1. Li$_{3}$MgPd$_{2}$H$_{12}$ (space group P$\bar{4}$m2, #115), spin-orbit: if heavy: isotropic Eliashberg theory in r²SCAN isotropic Eliashberg T$_{c}$ 23.9 K
2. CsLiZrS$_{3}$ (space group Cmcm, #63): HSEsol enthalpy of formation -1.69 eV per atom
3. La$_{2}$Rh$_{5}$PtB$_{4}$ (space group Pmmm, #47): r²SCAN K$_{0}$ 212 GPa
4. Ni$_{2}$Ge$_{3}$O$_{8}$ (space group C2/m, #12), temperature: 300: HSE06 (remark: without scattering by spins) largest eigenvalue of the κ$_{l}$ tensor at 300 K (HSE06 + BTE) 21.53 W/(m·K), direction-averaged LTC in the isotopically pure limit at 300 K (phonon BTE at the HSE06 level) 17.52 W/(m·K), aa component of the lattice thermal conductivity tensor at 300 K (phonon Boltzmann equation, DFT-HSE06) 12.69 W/(m·K), κ$_{ph}$,b (300 K, HSE06 BTE) 17.34 W/(m·K), κ$_{L}$,c (300 K, BTE, HSE06) 21.30 W/(m·K)
5. ZnAl$_{10}$O$_{16}$ (space group R3m, #160), temperature: 300, grain: 20: Boltzmann equation in PET-MAD, on a structure that the potential relaxed and DFT didn't average lattice thermal conductivity at 300 K for a grain size of 20 nm (BTE, machine-learning potential) 5.19 W/(m·K)
6. HgZnSe2 (space group Pna21), temperature: 300: PBEsol (remark: without scattering by electrons) lattice thermal conductivity along the most conductive direction at 300 K from the Boltzmann transport equation with PBEsol 1.39 W/(m·K), κ$_{l}$,avg (300 K, isotopically pure, BTE, PBEsol) 1.29 W/(m·K), κ$_{L}$ along a at 300 K (PBEsol, phonon BTE) 1.22 W/(m·K), b-axis lattice thermal conductivity κ$_{lat}$ at 300 K (PBEsol, phonon BTE) 1.39 W/(m·K), c-axis lattice thermal conductivity at 300 K (BTE, PBEsol) 1.24 W/(m·K)
7. TiNiPd$_{2}$ (110) (space group Cmcm, #63), NSP calculation: r²SCAN surface energy 2.10 J/m2
8. ZnInGaAsPS (space group Cm): r²SCAN net magnetic moment μ 0.00 μ_B/atom
9. LiMgTa$_{2}$S$_{4}$Cl (space group P$\bar{6}$c2, #188): r²SCAN K$_{0}$ 80 GPa
10. BaSr$_{3}$Zn$_{4}$Sn$_{19}$ (space group R3c, #161): HSE06 calculated band gap 0.61 eV
11. GaSiAs (100) (space group P2$_{1}$2$_{1}$2$_{1}$, #19): r²SCAN surface energy 0.70 J/m2
12. CoFeO$_{3}$ (space group Pnma, #62): r²SCAN+U modulus of elasticity in shear 107 GPa, Young's modulus of elasticity 277 GPa